First-principles data

crystal  space group  system  method  remark  result
V2ZrB2  #139  Mo_{V} defect, substituted fraction x = 1/10  optB88-vdW  -  density of electronic states g(E) within roughly 0.4 eV on either side of the Fermi level 0.486 states/eV per atom
Zn6S3Se2Te  #8  -  DD-PBE0  -  calculated widest DOS gap near the Fermi level E_F 2.109 eV; calculated energy gap between occupied and unoccupied states 2.109 eV
TiTa2SiC4  #156  (11-20) slab, t_film = 8.2 Å  HISS  doubtful: it includes the strain energy of another functional's geometry  surface energy per unit area 2.14 J/m²
ordered BaPt2As0.25P0.75  #21  -  r2SCAN meta-GGA  -  density of electronic states g(E) within roughly 0.4 eV on either side of the Fermi level 0.341 states/eV per atom; ΔH_mix relative to BaPt2P (I41/amd) and BaPt2As (I41/amd) -3.829 meV per atom